Calculated properties

## molybdenum monophosphide in P63/mmc, +1% equibiaxial strain in (0001)
DFT-LDA results
total DOS at the Fermi energy: 0.411 states/eV per atom
average Fermi velocity: 6.165 10⁵ m/s
energy relative to the unstrained structure: 3.761 meV atom⁻¹
average of the two in-plane principal stresses (tension taken as positive): 3.977 GPa

## L12 Ni3Fe in Pm-3m, (001) in-plane biaxial strain of -4.5%, no out-of-plane cell relaxation
GGA-PBE results
total DOS at the Fermi energy: 0.730 states/eV per atom
average Fermi velocity: 3.191 10⁵ m/s
spin polarization around the Fermi energy: -60.28 %
highest spin moment of any atom: 2.790 Bohr magnetons
energy relative to the unstrained structure: 70.99 meV atom⁻¹
average of the two in-plane principal stresses (tension taken as positive): -25.30 GPa
expt.: unstrained Ni3Fe (Cu3Au type, Pm-3m): ordered moment 2.97 μB (for Fe, ordered, neutron diffraction)